Pt4La5 (C2/m) was studied in r2SCAN meta-GGA, where its bulk modulus equals 47 GPa.
V5Ge3B (P6_3/mcm) was studied in r2SCAN meta-GGA, where its bulk modulus equals 137 GPa.
Within r2SCAN meta-GGA, Sc2Ni15Cu2 (R-3m) is found to have a bulk modulus of 184 GPa.
HgMg2S3 (Fdd2) was studied in r2SCAN+rVV10, where its bulk modulus equals 61 GPa.